We ran harmonic transition-state theory on optB88-vdW//rev-vdW-DF2 on the reaction SiF2I* → SiFI* + F* on Si-terminated hexagonal MoSi2(10-11) (remark: the same calculation in rev-vdW-DF2 missed its lab check on barriers) and found that its log10 of the forward rate constant in s⁻¹ (200 °C) is 9.4, its log10 of the forward rate constant in s⁻¹ (300 °C) is 9.9 and its log10 of the forward rate constant in s⁻¹ (400 °C) is 10.3.

When Ta(CH3)3Cl2 adsorbed on N-terminated ε-TaN(10-11) is calculated with r2SCAN+rVV10//rev-vdW-DF2 (remark: the same calculation in rev-vdW-DF2 missed its lab check; some starts fell apart, so it may be short-lived), the adsorption energy (negative if bound) is -3.80 eV and the formation energy (against Ta(s), CH4(g), HCl(g) and H2(g)) is -3.02 eV.

We ran r2SCAN + Landauer transport on Ag at the symmetric Σ7 (21-30)[0001] tilt GB in hexagonal close-packed Ru (substituting for Ru, 1.64 solute atoms per nm²) (remark: this method missed its lab check on pure metals' clean boundaries; may not be converged) and found that its specific resistance added to the clean boundary's is 0.157 fΩ m², its specific resistance is 0.733 fΩ m², its mean electron reflection probability is 51.8 % and its Landauer conductance per area is 0.7068 ×10¹⁵ S/m².

We ran r2SCAN+rVV10 on the reaction OH(surface) + 1/2 Br2(g) → Br(surface) + 1/2 O2(g) + 1/2 H2(g) on Br-substituted hydroxylated β-Ga2O3(010) (0.7 OH/nm² replaced, out of 5.8 terminal and 5.8 bridging OH/nm²) (1.37 nm² cell) (remark: not checked against measurements) and found that its mean reaction energy (from zero up to this coverage) is 1.24 eV.